Simulation summary

compound & space group & case & method & remark & Hf-177 isotropic HFCC [MHz] & ¹⁷⁷Hf dipolar HFC A_dip (A∥ = A_iso + 2A_dip) [MHz] \\
\hline
monoclinic HfO2 & P21/c & Ti on Hf's site next to a vacancy of O, charge -1, spin 1/2, on the O site with 3 Hf at a mean 2.08 Å, about C1 symmetry, nucleus: Hf with 6 O at 2.03 to 2.27 Å, 3.31 Å from the atom with the most spin & HSE06 & hardly checked against measurements for such a metal; the isotropic part lacks core polarization & -37.3 & -1.77 \\